Simulation summary

## WMoN₂ (P3m1), ordered, space group P3m1, 12% unlike pairs
DFT (PBEsol) results
volume: 9.9 Å3/atom

## tetragonal SrHfO₃ (I4/mcm)
DFT (PBEsol) results
density: 7.763 g/cm3
mean NN distance: 2.170 Å
a-axis length: 5.708 Å
c: 8.250 Å
minimum pair distance r_min around Hf sites: 2.063 Å
measured: SrHfO3 (orthorhombic perovskite, Pnma): density 7.6 g/cm³

## CuHfN₂ (P3m1), -3% uniaxial deformation along [0001]
rSCAN results
DOS near E_F (about ±0.2 eV): 0.813 states/eV per atom
average Fermi velocity: 2.662 10⁵ m/s

## InGaTe₂ (P-6m2)
HSE06@PBE results
calculated band-gap energy: 0.75 eV

## WMoS₄ (P-6m2)
DFT (LDA) results
heat of formation: -1.08 eV/atom

## HfTiO4 (Pmmm), +0.75% uniaxial strain along [010]
rSCAN results
calculated band-gap energy: 2.25 eV
measured: HfTiO4 (orthorhombic, Pbcn): optical gap 3.42 eV (film, annealed, indirect allowed transition, XPS Hf:Ti 0.38:0.62, optical absorption)

## IrCo₂Ni (P3m1)
DFT (LDA) results
magnetization M: 1.04 μB/atom

## La3Ti2N3O4 (Immm)
DFT (PBE) results
volume: 13.5 Å3/atom